Calculated properties

According to binary-encounter-Bethe (BEB) theory on G0W0 levels//ωB97X-D3(BJ), gaseous TaO(NH2)2 (name: diamidooxotantalum) (remark: not checked against measurements) has a σ_ion (total, electron impact, 8 eV) of 0.0707 Å², a σ_ion (total, electron impact, 10 eV) of 0.360 Å², a σ_ion (total, electron impact, 12 eV) of 1.07 Å², a σ_ion (total, electron impact, 15 eV) of 2.70 Å², a σ_ion (total, electron impact, 20 eV) of 5.38 Å² and a σ_ion (total, electron impact, 30 eV) of 8.93 Å².

According to binary-encounter-Bethe (BEB) theory on Hartree-Fock orbitals with an ωB97M-V threshold, gaseous VCp2 (name: bis(cyclopentadienyl)vanadium) (remark: not checked against measurements) has a σ_ion (total, electron impact, 8 eV) of 0.159 Å², a σ_ion (total, electron impact, 10 eV) of 1.14 Å², a σ_ion (total, electron impact, 12 eV) of 2.80 Å² and a σ_ion (total, electron impact, 15 eV) of 5.20 Å².

At the binary-encounter-Bethe (BEB) theory on Hartree-Fock orbitals with an ωB97M-V threshold level, gaseous CoCp(vtms) (name: (cyclopentadienyl)(vinyltrimethylsilane)cobalt) (remark: not checked against measurements) shows a σ_ion (total, electron impact, 8 eV) of 0.0518 Å², a σ_ion (total, electron impact, 10 eV) of 0.756 Å², a σ_ion (total, electron impact, 12 eV) of 1.93 Å², a σ_ion (total, electron impact, 15 eV) of 4.47 Å², a σ_ion (total, electron impact, 20 eV) of 10.5 Å² and a σ_ion (total, electron impact, 30 eV) of 19.6 Å².

At the binary-encounter-Bethe (BEB) theory on Hartree-Fock orbitals with an ωB97M-V threshold level, gaseous Hf(NMe2)3(OSiH3) (name: tris(dimethylamido)(siloxo)hafnium) (remark: not checked against measurements) shows a σ_ion (total, electron impact, 8 eV) of 0.00677 Å², a σ_ion (total, electron impact, 10 eV) of 0.906 Å², a σ_ion (total, electron impact, 12 eV) of 1.97 Å², a σ_ion (total, electron impact, 15 eV) of 4.63 Å², a σ_ion (total, electron impact, 20 eV) of 11.4 Å² and a σ_ion (total, electron impact, 30 eV) of 21.8 Å².

According to binary-encounter-Bethe (BEB) theory on G0W0 levels//ωB97X-D3(BJ), gaseous Ir(Me-amd)(C2H4) (name: (N,N'-dimethylacetamidinato)(ethylene)iridium) (remark: not checked against measurements) has a σ_ion (total, electron impact, 8 eV) of 0.800 Å², a σ_ion (total, electron impact, 10 eV) of 2.63 Å², a σ_ion (total, electron impact, 12 eV) of 4.69 Å², a σ_ion (total, electron impact, 15 eV) of 8.29 Å², a σ_ion (total, electron impact, 20 eV) of 14.9 Å² and a σ_ion (total, electron impact, 30 eV) of 23.9 Å².

At the binary-encounter-Bethe (BEB) theory on G0W0 levels//ωB97X-D3(BJ) level, gaseous InMe(nPr) (name: methyl(propyl)indium) (remark: not checked against measurements) shows a σ_ion (total, electron impact, 8 eV) of 0.243 Å², a σ_ion (total, electron impact, 10 eV) of 0.843 Å², a σ_ion (total, electron impact, 12 eV) of 1.53 Å², a σ_ion (total, electron impact, 15 eV) of 3.53 Å², a σ_ion (total, electron impact, 20 eV) of 7.36 Å² and a σ_ion (total, electron impact, 30 eV) of 12.7 Å².

According to binary-encounter-Bethe (BEB) theory on G0W0 levels//ωB97X-D3(BJ), gaseous MoCpBr (name: bromo(cyclopentadienyl)molybdenum) (remark: not checked against measurements) has a σ_ion (total, electron impact, 8 eV) of 0.333 Å², a σ_ion (total, electron impact, 10 eV) of 1.27 Å², a σ_ion (total, electron impact, 12 eV) of 3.15 Å², a σ_ion (total, electron impact, 15 eV) of 6.31 Å², a σ_ion (total, electron impact, 20 eV) of 11.3 Å² and a σ_ion (total, electron impact, 30 eV) of 17.7 Å².

According to binary-encounter-Bethe (BEB) theory on G0W0 levels//ωB97X-D3(BJ), gaseous Cr(CO)5(CNMe) (name: pentacarbonyl(methyl isocyanide)chromium) (remark: not checked against measurements) has a σ_ion (total, electron impact, 8 eV) of 0.175 Å², a σ_ion (total, electron impact, 10 eV) of 0.906 Å², a σ_ion (total, electron impact, 12 eV) of 1.58 Å², a σ_ion (total, electron impact, 15 eV) of 2.96 Å², a σ_ion (total, electron impact, 20 eV) of 7.77 Å² and a σ_ion (total, electron impact, 30 eV) of 15.9 Å².

According to binary-encounter-Bethe (BEB) theory on G0W0 levels//ωB97X-D3(BJ), gaseous TiF3(NH3) (name: amminetrifluorotitanium) (remark: not checked against measurements) has a σ_ion (total, electron impact, 8 eV) of 0.00829 Å², a σ_ion (total, electron impact, 10 eV) of 0.0995 Å², a σ_ion (total, electron impact, 12 eV) of 0.187 Å², a σ_ion (total, electron impact, 15 eV) of 0.567 Å², a σ_ion (total, electron impact, 20 eV) of 2.39 Å² and a σ_ion (total, electron impact, 30 eV) of 5.43 Å².

According to binary-encounter-Bethe (BEB) theory on G0W0 levels//ωB97X-D3(BJ), gaseous Pt(CO)2(PMe3) (name: dicarbonyl(trimethylphosphine)platinum) (remark: not checked against measurements) has a σ_ion (total, electron impact, 8 eV) of 0.0680 Å², a σ_ion (total, electron impact, 10 eV) of 1.02 Å², a σ_ion (total, electron impact, 12 eV) of 2.39 Å², a σ_ion (total, electron impact, 15 eV) of 4.89 Å², a σ_ion (total, electron impact, 20 eV) of 10.7 Å² and a σ_ion (total, electron impact, 30 eV) of 19.0 Å².

At the binary-encounter-Bethe (BEB) theory on G0W0 levels//ωB97X-D3(BJ) level, gaseous BH2(OH2) (name: aquadihydridoboron) (remark: not checked against measurements) shows a σ_ion (total, electron impact, 8 eV) of 0.283 Å², a σ_ion (total, electron impact, 10 eV) of 0.689 Å², a σ_ion (total, electron impact, 12 eV) of 1.02 Å², a σ_ion (total, electron impact, 15 eV) of 1.73 Å², a σ_ion (total, electron impact, 20 eV) of 2.92 Å² and a σ_ion (total, electron impact, 30 eV) of 4.61 Å².

According to binary-encounter-Bethe (BEB) theory on Hartree-Fock orbitals with an ωB97M-V threshold, gaseous dmamp (name: 1-dimethylamino-2-methyl-2-propoxyl radical) (remark: not checked against measurements) has a σ_ion (total, electron impact, 8 eV) of 0.00940 Å², a σ_ion (total, electron impact, 10 eV) of 0.300 Å², a σ_ion (total, electron impact, 12 eV) of 0.732 Å² and a σ_ion (total, electron impact, 15 eV) of 1.80 Å².

At the binary-encounter-Bethe (BEB) theory on Hartree-Fock orbitals with an ωB97M-V threshold level, gaseous MoCp (name: (cyclopentadienyl)molybdenum) (remark: not checked against measurements) shows a σ_ion (total, electron impact, 8 eV) of 0.839 Å² and a σ_ion (total, electron impact, 10 eV) of 1.85 Å².

At the binary-encounter-Bethe (BEB) theory on G0W0 levels//ωB97X-D3(BJ) level, gaseous Mo(EtCp)(CO)2 (name: dicarbonyl(ethylcyclopentadienyl)molybdenum) (remark: not checked against measurements) shows a σ_ion (total, electron impact, 8 eV) of 0.412 Å², a σ_ion (total, electron impact, 10 eV) of 1.66 Å², a σ_ion (total, electron impact, 12 eV) of 3.21 Å², a σ_ion (total, electron impact, 15 eV) of 6.15 Å², a σ_ion (total, electron impact, 20 eV) of 12.5 Å² and a σ_ion (total, electron impact, 30 eV) of 21.6 Å².

According to binary-encounter-Bethe (BEB) theory on G0W0 levels//ωB97X-D3(BJ), gaseous Mo(OH) (name: hydroxomolybdenum) (remark: not checked against measurements) has a σ_ion (total, electron impact, 8 eV) of 0.0754 Å², a σ_ion (total, electron impact, 10 eV) of 0.860 Å², a σ_ion (total, electron impact, 12 eV) of 1.79 Å², a σ_ion (total, electron impact, 15 eV) of 3.24 Å², a σ_ion (total, electron impact, 20 eV) of 5.14 Å² and a σ_ion (total, electron impact, 30 eV) of 7.28 Å².

According to binary-encounter-Bethe (BEB) theory on G0W0 levels//ωB97X-D3(BJ), gaseous SiMe2(OEt) (name: ethoxodimethylsilicon) (remark: not checked against measurements) has a σ_ion (total, electron impact, 8 eV) of 0.0813 Å², a σ_ion (total, electron impact, 10 eV) of 0.399 Å², a σ_ion (total, electron impact, 12 eV) of 0.895 Å², a σ_ion (total, electron impact, 15 eV) of 2.46 Å², a σ_ion (total, electron impact, 20 eV) of 6.45 Å² and a σ_ion (total, electron impact, 30 eV) of 12.2 Å².